DFT results

- ZB GaN containing 16.7% lithium and 16.7% niobium (cation basis), stress-free, one quasi-random Ga32Li8Nb8N48 cell: HSE06 on r2SCAN+rVV10 geometries (remark: not checked against measurements) energy above the wurtzite phase -18.1 meV per formula unit